Calculated properties

With r²SCAN+rVV10, we obtain for a short-circuited RuAl(110)/Hf₀.₅Zr₀.₅O₂(001)/RuAl(110) capacitor with a ferroelectric Pca2_1 film (8 cation planes thick, ordered alloy, CsCl-type RuAl strained to fit the film, abrupt single-domain model, polarization counted from cubic fluorite, with 1/2 O removed for each outermost cation at its top interface, polarized toward the top interface, at the interface that the polarization points away from) (remark: not checked against measurements) an areal number density of film Zr to electrode Ru contacts of 6.3 per nm², a shortest Zr(film)–Ru(electrode) distance of 2.71 Å, an avg. contact length, film Zr to electrode Ru of 3.27 Å, an areal number density of film Hf to electrode Ru contacts of 6.3 per nm², a shortest Hf(film)–Ru(electrode) distance of 2.76 Å and an avg. contact length, film Hf to electrode Ru of 3.32 Å.